DFT results

Crystal & Symmetry & Functional & Lowest zone-center optical phonon frequency (negative if imaginary) [cm⁻¹] \\
\hline
Y2RhSi & Amm2 & PBEsol & 100.8 \\